We ran LAK on YLuH$_{6}$O$_{6}$ in P$\bar{6}$ and found that its volume is 8.6 Å³ per atom.
When β-nickel pyroarsenate in C2/m is calculated with PBE+U, the net magnetic moment is 0.00 μB per atom.
When GdRu$_{4}$Ga$_{8}$ in I4/mmm (-1.5% (001) biaxial strain) is calculated with DFT (PBEsol), the strain normal to the (001) plane is 1.425 %.
We ran PET-OMAD-S (machine-learned potential) on NbWAsP$_{3}$ in Cm (+1.2% (001) biaxial strain) and found that its energy relative to the unstrained cell is 3.853 meV/atom and its mean in-plane stress, positive in tension is 3.302 GPa.